compound & symmetry & case & method & remark & result \\
\hline
the reactant complex of the gas-phase ligand exchange RhCl(CO)2 + Si2H6 → RhH(CO)2 + SiH3SiH2Cl & - & singlet & ωB97X-D3(BJ) & - & separation of the silicon and chlorine atoms between which the reaction forms a bond 4.39 Å; Mayer bond order of the Si–Cl bond formed in the reaction 0.04 \\
C & Fd-3m & Ti on C's site at the intrinsic stacking fault on (111), charge 0, relative to its site in the bulk & r²SCAN (VASP) & not checked against measurements & E_seg (hexagonal stacking, 0.3 Å from the fault midplane) -0.689 eV; E_seg (hexagonal stacking, 1.8 Å from the fault midplane) -0.091 eV; segregation energy in a cubic-stacked layer 2.3 Å from the fault centre -0.513 eV; segregation energy in a cubic-stacked layer 3.9 Å from the fault centre 0.160 eV; segregation energy in a cubic-stacked layer 10.1 Å from the fault centre 0.000 eV \\
gas-phase negative ion formation via e⁻ + IrF2 → IrF + F⁻ & - & - & PBE0-D3(BJ)//ωB97X-D3(BJ) & not checked against measurements & thermochemical threshold at 0 K 1.65 eV \\
a-In–Ga–Zn–O with cation ratio In:Ga:Zn = 5:1:3 & - & In atom (bonded to 5 O at 2.09 to 2.22 Å), defect-free, quenched sample 3 & DFT (r2SCAN) & such values missed their lab check, which had only other elements; a learned potential made the glass; the sign means little, as η is near 1 & ¹¹⁵In C_Q -154 MHz; EFG asymmetry parameter η 0.91 \\
formation of cyclo[CCHCHCHCHCH]* and OH* from C6H6* and O* on the (321) surface of molybdenum & - & - & rev-vdW-DF2 & - & transition-state C–H bond length for the bond being broken 1.55 Å; H-O separation at the saddle point for the nascent bond 1.20 Å; magnitude of the imaginary vibrational wavenumber at the saddle point, slab kept rigid 1361 1/cm; Bader charge on the adsorbate in the transition state (net) -1.45 e; ΔZPE‡ (forward) -0.06 eV \\
Sc-doped wurtzite GaN with Sc on 25% of cation sites & - & (0001) film at +1% biaxial strain, one quasi-random Ga36Sc12N48 cell, single domain & r²SCAN+rVV10 & this method missed its lab check & piezoelectric charge constant d33,f of a clamped film, perpendicular to the film plane 7.29 pm/V \\
clean Co(0001) surface & - & C atom (in C2H5; bonded to 2 H and C, and to 3 Co of the surface) of reacted AlEt3 (split into C4H10Al (on Co) and C2H5 (on Co)), coverage 1.19 per nm² & r²SCAN ΔSCF on r²SCAN+rVV10 geometries & not checked against measurements; other products may be lower & core-level C 1s binding-energy shift (relative to C bonded to 2 H, C and Al in gaseous AlEt3, after adding the adsorbate-free surface's work function) -0.26 eV; initial-state part of the C 1s shift (relative to C bonded to 2 H, C and Al in gaseous AlEt3, after adding the adsorbate-free surface's work function) 2.84 eV; final-state (screening) part of the C 1s shift (relative to C bonded to 2 H, C and Al in gaseous AlEt3, after adding the adsorbate-free surface's work function) -3.10 eV \\
gaseous WSCl3 & - & name: trichlorosulfidotungsten & CCSD(T)//ωB97X-D3(BJ) & not checked against measurements & vertical ionisation energy (VIE) 7.89 eV; first adiabatic ionization energy 7.66 eV; vertical electron affinity 2.14 eV; EA (adiabatic) 2.48 eV; anion vertical detachment energy 2.65 eV \\
bare a-InGaZnO4 surface & - & Ru atom (bonded to 10 C, and to In of the surface) of intact adsorbed RuCp2, coverage 0.86 per nm² & r²SCAN on r²SCAN+rVV10 geometries & one small patch, and a learned potential made the glass; a bond of the surface opens & net Bader charge of the ruthenium atom in the ground state 0.51 e; Bader charge on Ru in the core-hole state, including the charge of the hole 0.29 e; adsorbate's uptake of Bader electrons in response to core ionisation (overstates the charge transfer) 0.22 \\
Nb2B3 & Cmcm & - & DFT-PBEsol & not checked against measurements & resistivity–mean free path product for transport along a, constant-λ approximation 10.9 ×10⁻¹⁶ Ω m²; product of bulk resistivity and electron mean free path for current along b, with constant mean free path 13.9 ×10⁻¹⁶ Ω m²; resistivity–mean free path product for transport along c, constant-λ approximation 8.39 ×10⁻¹⁶ Ω m²; orientation-averaged ρ₀λ figure of merit in the constant-mean-free-path approximation 10.6 ×10⁻¹⁶ Ω m² \\
amorphous InZnO_x (In/Zn = 1/1) & - & O atom (bonded to 3 In and 1 Zn; 2.72 Å from the defect) at interstitial H (charge +1; as a hydroxyl; nearest metals In at 2.3 Å, Zn at 2.5 Å, In at 2.6 Å, In at 2.6 Å and In at 2.9 Å) & DFT (r2SCAN) & such values missed their lab check; a learned potential made the glass & ¹⁷O quadrupolar coupling constant C_Q 1.54 MHz; EFG asymmetry parameter η 0.19 \\
polar o-phase (Pca21) ZrO2 containing uncompensated O vacancies at a site concentration of 1.56% & - & stress-free, Zr32O63 cell, uniform polarization reversal with oxygen crossing the cation planes, through Pbcm & DFT-PBEsol & the same calculation in r2SCAN+rVV10 missed its lab check; real films switch at far lower fields & ideal coercive field from the steepest point of the switching energy profile, forward 13.8 MV/cm; ideal coercive field from the steepest point of the switching energy profile, backward 13.9 MV/cm \\
nonstoichiometric perovskite SrTiO3 missing 1 Ti and 2 O per 8-formula-unit supercell & - & lowest arrangement found, stress-free, space group P1 & HSE06 on r²SCAN+rVV10 geometries & not checked against measurements & calculated band gap Eg 3.3 eV \\
the gas-phase reaction WBr4 → WBr3 + Br & - & - & PBE0-D3(BJ) & - & d(W-Br) to the leaving ligand in the reactant 2.379 Å; total bond order to the leaving ligand (Wiberg-Mayer analysis) 1.06; relaxed force constant of the cleaved bond, before cleavage 251 N/m; Q_Bader(L), L = leaving ligand, reactant geometry -0.43 e; vertical electronic dissociation energy (unrelaxed fragments) 365 kJ mol⁻¹ \\
gas-phase electron-impact dissociative ionization GaH + e⁻ → Ga⁺ + H + 2e⁻ & - & - & ωB97M-V//ωB97X-D3(BJ) & not checked against measurements & thermochemical threshold at 0 K 8.71 eV \\
the reaction TiBr4* + H* → TiBr3* + HBr* on Al-terminated γ-TiAl(110) & - & - & RPBE//rev-vdW-DF2 & only an estimate, as no saddle converged & activation energy relative to the separately adsorbed reactants 1.78 eV \\